lithium osmate (LiOsO3) in R-3c, (11-20) surface, 7.6 Å thick film by PBE => WF 5.26 eV
B2 AlPd, (110) surface, 6.5 Å thick film by PBEsol => average nearest-neighbor distance 2.585 Å, slab thickness d between the centres of the outermost atoms 4.395 Å, minimum atomic pair distance r_min 2.532 Å
CaNiZnP2 in I-4m2, (100) surface, 3.9 Å thick film by r²SCAN => DOS near EF (about ±0.2 eV) 0.645 states/eV per atom
caesium hexachlorogermanate (Cs2GeCl6) in Fm-3m, (111) surface, 17.1 Å thick film by LDA => theoretical Eg 1.99 eV
MgZnO2 in R-3m, nitrogen atom occupying an oxygen lattice site (next to 3 Mg and 3 Zn), sublattice concentration 1/16 by PBE => highest spin moment of any atom 0.345 μ_B
HgZnSeTe in R3m, (11-20) surface, 4.4 Å thick film by PBE => E_surf 0.06 J/m²
NbWS2Se2 in P-6m2, iodine atom occupying a sulfur lattice site, sublattice concentration 1/8 by optB88-vdW => DOS near EF (about ±0.4 eV) 0.419 states/eV per atom
VNbO4 in I41md, (110) surface, 7.0 Å thick film by HSE06 (remark: doubtful: this k-mesh is coarse for a metal) => CBM depth below vacuum 4.33 eV
LiSbS2 in C2/c, (001) surface, 8.2 Å thick film by PET-OMat-S (machine-learned potential) => E_surf 0.19 J/m²
SnGe3S2Se2 in Pm, neutral Ge-on-Se antisite (site 1 of 3), 32-atom cell, from the pure elements by LDA (remark: doubtful: it includes the strain energy of another functional's geometry) => formation enthalpy 2.24 eV
Sc9B3In2Sn in P-3m1 by r²SCAN => V/N 20.4 Å³ per atom
Hf5C2N3 in C2/m, boron atom occupying a carbon lattice site, sublattice concentration 1/6 by PBEsol => DOS near EF (about ±0.4 eV) 0.229 states/eV per atom
TaNbVN3 in P3m1 by PBEsol => DOS near EF (about ±0.4 eV) 0.146 states/eV per atom
TiAu4 in I4/m, (110) surface, 4.6 Å thick film by r²SCAN => E_surf 1.16 J/m²
SrH2 in Fm-3m, (111) surface, 6.8 Å film by HSE06@PBE => ionisation energy 4.98 eV
WMo3N2 in Imm2, (010) surface, 6.4 Å thick film by PBE => E_surf 2.04 J/m²
fcc elemental lithium by PBEsol => DOS near EF (about ±0.4 eV) 0.509 states/eV per atom, modulus of rigidity (Hill average) 5.75 GPa, Young's modulus (Voigt–Reuss–Hill average) 15.14 GPa, c11 16.31 GPa, c12 12.41 GPa, c44 11.40 GPa [experiment: Li (Im-3m): Young's modulus = 11.47 GPa; Li (bcc, Im-3m): shear modulus = 4.3 GPa]
La2PbSnO6 in R-3, neutral lanthanum vacancy, supercell size: 30 atoms by SCAN (remark: doubtful) => net magnetic moment of the simulation cell (spin only) 0.124 μ_B, highest spin moment of any atom 0.024 μ_B
B33 ZrNi, (010) surface, 4.9 Å thick film by PBEsol => E_surf 1.72 J/m²
GeSi5N8 in Pm by r²SCAN => unit cell dimension a 7.659 Å, lattice parameter b 2.933 Å, lattice parameter c 7.685 Å
Ba3Sc2S6 in Fmmm, strontium atom occupying a barium lattice site (13-fold site), sublattice concentration 1/9 by PBE (remark: doubtful: it includes the strain energy of another functional's geometry) => energy of substitution 0.39 eV
Sn2SbBr in P-6m2, (11-20) surface, 4.3 Å thick film by PBEsol => ionisation energy 4.51 eV
In5AlSb6 in Pm by SevenNet-0 (machine-learned potential) => heat of formation -0.12 eV per atom
Ge2SnN4 in Cc by PBEsol+D3 (remark: doubtful) => hole eff. mass (directional harmonic avg.) 1.466 m₀